Calculated properties

| formula | symmetry | case | method | remark | result |
|---|---|---|---|---|---|
| MgZn7Se8 | F-43m | Ni on Zn's site, an ordered alloy, on the 24g site with 4 Se neighbours at a mean 2.46 Å | HSE06 | this method missed its lab check on levels | 0–0 transition energy for hole capture starting from charge state -1 1.89 eV; reorganisation energy λ for hole capture by a centre of charge -1 0.21 eV; mean phonon energy E_ph for capture of a hole by the -1 charge state 26 meV; lower bound on the electron–phonon coupling strength (Huang–Rhys S) for hole capture at defect charge -1 8.0; classical barrier for nonradiative hole capture in charge state -1 3.31 eV; emission maximum assuming radiative hole capture by a center of charge -1 1.68 eV |
| non-crystalline In–Ga–Zn oxide with [In]:[Ga]:[Zn] = 4:1:1 | - | O atom (bonded to 3 In; 3.61 Å from the defect) at an O vacancy (charge 0; the missing O was bonded to 3 In; nearest metals In at 1.5 Å, In at 2.3 Å, In at 2.8 Å, In at 3.8 Å and In at 3.9 Å) | HSE06 on r2SCAN geometries | such values missed their lab check; a learned potential made the glass; includes a lasting rearrangement of the glass | ¹⁷O C_Q 5.43 MHz |